Simulation summary

[r²SCAN] CaAg2O4 [I41/a]: computed E_gap = 1.33 eV
[r²SCAN] Mn8Co13Sb8 [I-4m2]: modulus of rigidity (G) = 82 GPa, E-modulus = 208 GPa